DFT results

formula, space group, theory, lowest Γ-point phonon frequency excluding acoustic modes (imaginary reported as negative) [1/cm]
Sc2RuMg2, I4/mmm, DFT-HSE06, 120.2